Computed values

Within PET-OMat-S (machine-learned potential), Li2NiBr5 in Cm (+1.6% biaxial strain in the (010) plane) is found to have an elastic strain energy of 0.704 meV/atom and a mean biaxial stress (tension positive) of 0.249 GPa.
Within r2SCAN meta-GGA, In3Al2Sb2As3 in No. 44 (+3% equibiaxial strain in (010)) is found to have an elastic strain energy of 17.78 meV/atom and a mean biaxial stress (tension positive) of 3.233 GPa.
Cd2Pb3Sn3S8 in No. 25 (uniaxially strained by +1.5% along [100], zero transverse strain) was studied in r2SCAN meta-GGA, where its elastic strain energy equals 1.328 meV/atom and its axial stress under uniaxial loading (tensile positive) equals 1.279 GPa.
Sc3Ga2Al3P8 in Cmm2 (-1.6% biaxial strain in the (001) plane) was studied in r2SCAN meta-GGA, where its elastic strain energy equals 3.757 meV/atom and its mean biaxial stress (tension positive) equals -1.632 GPa.
Zr2TiS4Se2 in No. 156 (+1% uniaxial strain parallel to [11-20]) was studied in SevenNet-l3i5+D3(BJ) (machine-learned potential), where its elastic strain energy equals 0.665 meV/atom and its axial stress under uniaxial loading (tensile positive) equals 0.980 GPa.
Sc2OS2 in No. 129 (+3.6% biaxial strain parallel to (001), zero out-of-plane strain) was studied in r2SCAN meta-GGA, where its elastic strain energy equals 31.84 meV/atom and its mean biaxial stress (tension positive) equals 7.600 GPa.
C18H10Cl2O2S2 in No. 2 (-1.5% uniaxial strain parallel to [100]) was studied in PET-OMAD-S+D3(BJ) (machine-learned potential), where its elastic strain energy equals 0.120 meV/atom and its axial stress under uniaxial loading (tensile positive) equals -0.159 GPa.
Pd2Pt7AuAg in No. 8 (+1% equibiaxial strain in (010)) was studied in MACE-MPA-0 (machine-learned potential), where its elastic strain energy equals 1.304 meV/atom and its mean biaxial stress (tension positive) equals 1.269 GPa.
Within GFN1-xTB (tight binding), Pt7Pd in Fm-3m (+2.25% biaxial strain in the (001) plane) is found to have an elastic strain energy of 1.375 meV/atom and a mean biaxial stress (tension positive) of 0.745 GPa.
stannite copper manganese tin sulfide (+0.5% uniaxial strain parallel to [001]) was studied in MACE-MPA-0 (machine-learned potential), where its elastic strain energy equals 0.058 meV/atom and its axial stress under uniaxial loading (tensile positive) equals 0.178 GPa.
RuAl2 in I4/mmm (-0.5% uniaxial strain along [001]) was studied in r2SCAN meta-GGA, where its elastic strain energy equals 0.289 meV/atom and its axial stress under uniaxial loading (tensile positive) equals -1.238 GPa.
Within r2SCAN meta-GGA, Sr2Si3 in No. 63 (-2.4% equibiaxial strain in (001)) is found to have an elastic strain energy of 8.277 meV/atom and a mean biaxial stress (tension positive) of -2.423 GPa.